LiSi₂P₃ in Imm2, under +2.25% shear between [001] and [100] | SOGGA11-X | calculated lowest direct bandgap: 2.625 eV | E_strain: 1.673 meV/atom | shearing stress: 1.260 GPa
bismite (Bi₂O₃) | DFT-HSE06 | calculated energy gap: 3.37 eV [observed: band gap = 2.8 eV (approximate)]